Simulation summary

We ran DFT (LDA) on trigonal TiGe₃C₄ (P3m1) and found that its mean electron mass is 0.47 m_e. When PtS (P42/m) (on the lattice of PdS) is calculated with DFT-PBE (remark: doubtful: the gap is so narrow that the bands may be inverted), the mean electron mass is 0.72 m_e. When monoclinic Ga₄Al₂P₃As₃ (Cm) is calculated with DFT-PBE, the mean electron mass is 0.09 m_e. When tetragonal HfZrSi₂O₈ (I4̄m2) (-4.5% biaxial strain in (110), no Poisson relaxation) is calculated with DFT-PBE, the mean electron mass is 1.48 m_e. We ran DFT (LDA) on rhombohedral KLiNb₂O₆ (R32) (at a pressure of 16 GPa) and found that its mean electron mass is 0.49 m_e. We ran DFT-PBEsol on spinel CdY₂Se₄ (+2.25% [110]/[001] shear strain) and found that its mean electron mass is 0.14 m_e. When tetragonal lithium tetrabromoaluminate (P4̄m2) is calculated with r2SCAN+rVV10, the mean electron mass is 0.30 m_e. We ran DFT-PBEsol on YYbAl2O6 (P-3m1) and found that its mean electron mass is 0.39 m_e. We ran LDA (VWN) on rhombohedral Y₆ScGaN₈ (R3̄m) (remark: doubtful: the gap is so narrow that the bands may be inverted) and found that its mean electron mass is 0.23 m_e. When monoclinic silver carbonate (+3.6% [100]/[010] shear strain) is calculated with PBE+D3, the mean electron mass is 0.74 m_e. When orthorhombic AgNbO₂S (Ima2) is calculated with RPBE, the mean electron mass is 1.70 m_e. When cubic Sr₂TiPbO₆ (Fm3̄m) is calculated with DFT-PBE, the mean electron mass is 0.38 m_e. We ran DFT-PBE on rhombohedral SrSc₂TiO₆ (R32) and found that its mean electron mass is 1.12 m_e. We ran PBEsol+D3(BJ)+U on hexagonal ordered Hg₀.₅Zn₀.₅S (P6₃mc) and found that its mean electron mass is 0.07 m_e. When rhombohedral SrPbTiSnO₆ (R3m) (under uniaxial strain of +1.5% in the [0001] direction, other dimensions fixed) is calculated with DFT-PBE, the mean electron mass is 0.46 m_e. We ran PW91 on tetragonal ordered Al₀.₅In₀.₅N (P4̄m2) and found that its mean electron mass is 0.15 m_e. We ran DFT (LDA) on YScInN3 (Imm2) and found that its mean electron mass is 0.39 m_e. When rhombohedral germanium carbide (R3̄m) is calculated with DFT (LDA), the mean electron mass is 0.30 m_e. We ran vdW-DF-C09 on AlGaHfMoO8 (Cm) (remark: doubtful) and found that its mean electron mass is 2.27 m_e. When BiIn3O6 (R3) (-1% biaxial strain in the (0001) plane) is calculated with DFT-PBEsol, the mean electron mass is 0.77 m_e. When trigonal Rb₂AgI₃ (P3̄m1) is calculated with DFT-r2SCAN, the mean electron mass is 0.34 m_e. We ran DFT-r2SCAN on orthorhombic HfSi₃O₈ (Fmm2) and found that its mean electron mass is 0.67 m_e. When tetragonal Ca₂TiZrO₆ (P4/mmm) (at a pressure of 4.5 GPa) is calculated with DFT-PBEsol (remark: doubtful), the mean electron mass is 0.63 m_e. We ran DFT-PBEsol on PbSi5N8 (Pm) and found that its mean electron mass is 0.55 m_e.